1. YAgZn3 [Cmcm]: r2SCAN meta-GGA spectral width of the hyperbolic regime 0.00 eV, average interband ε₂ between 800 and 2500 nm 43
2. orthorhombic Ni2HfSc [Amm2]: r2SCAN meta-GGA spectral width of the hyperbolic regime 0.00 eV, average interband ε₂ between 800 and 2500 nm 40
3. orthorhombic GaZnCa3 [Cmcm]: r2SCAN meta-GGA spectral width of the hyperbolic regime 0.00 eV, average interband ε₂ between 800 and 2500 nm 33
4. monoclinic Cu2PdSr2 [C2/c]: r2SCAN meta-GGA spectral width of the hyperbolic regime 0.00 eV, average interband ε₂ between 800 and 2500 nm 29
5. Mg5Pt6Cu [Immm]: r2SCAN meta-GGA spectral width of the hyperbolic regime 0.00 eV, average interband ε₂ between 800 and 2500 nm 21
6. tetragonal GaZnCa6 [I4/mmm]: r2SCAN meta-GGA spectral width of the hyperbolic regime 0.00 eV, average interband ε₂ between 800 and 2500 nm 32
7. Y3Al5 [Cmcm]: r2SCAN meta-GGA spectral width of the hyperbolic regime 0.00 eV, average interband ε₂ between 800 and 2500 nm 37
8. tetragonal Al4Ag8Sc [I4/mmm]: r2SCAN meta-GGA spectral width of the hyperbolic regime 0.00 eV, average interband ε₂ between 800 and 2500 nm 43